## the reaction 1/2 [RhCl(PF3)2]2(g) + 1/2 HCOOH(g) → Rh(s) + 2 PF3(g) + 1/2 CO2(g) + HCl(g)
optB88-vdW//rev-vdW-DF2 results
remark: this method missed its lab check, putting depositions too far uphill
ΔE_rxn (electronic): 1.11 eV
ΔG_rxn (200 °C, each gas at 1 bar): -0.92 eV
ΔG_rxn (300 °C, each gas at 1 bar): -1.30 eV
ΔG_rxn (400 °C, each gas at 1 bar): -1.66 eV

## reaction 3 AlH3(N(CH3)3)(g) + MoF6(g) → Mo(s) + 3 AlHF2(g) + 3 N(CH3)3(g) + 3 H2(g)
rev-vdW-DF2 results
remark: this method missed its lab check, putting depositions too far uphill
ΔE_rxn (electronic): -5.13 eV
ΔG_rxn (200 °C, each gas at 1 bar): -8.80 eV
ΔG_rxn (300 °C, each gas at 1 bar): -9.50 eV
ΔG_rxn (400 °C, each gas at 1 bar): -10.20 eV